Computed values

a free-standing (101) slab of polar orthorhombic (Pca21) Hf0.5Zr0.5O2 with 8 cation layers (slab with 3 additional O per side in a 37 Å² cell forming surface peroxide, c as the polar axis, Hf planes alternating with Zr planes) was studied in r2SCAN+rVV10 (remark: not checked against measurements; includes the effect of the field from its faces' net charge), where its surface excess energy per unit area relative to the parent crystal and gaseous O2 at 0 K, averaged over both sides equals 2.458 J m⁻² and its energy with respect to the bulk monoclinic (P21/c) phase and isolated O2 at 0 K equals 744.4 meV per cation. a rhombohedral HfO2 (111) slab model (space group R3, No. 146, 5 cation layers, no substrate) (indexed on a 5.1 × 5.1 × 5.1 Å cell, with 2 × (O replaced by 2 F) on each face per 44 Å² cell, faces named by its polarization as cut) was studied in one-shot HSE06 on r2SCAN+rVV10 orbitals and geometries (remark: not checked against measurements; the film left that phase as it relaxed, and what it became depends on the search), where its excess energy normalised to surface area, averaged over both sides, taking the crystal and free HF and H2O at 0 K as zero equals -0.673 J m⁻² and its excess energy over the bulk monoclinic (P21/c) polymorph and free HF and H2O molecules at 0 K equals 25.9 meV per cation.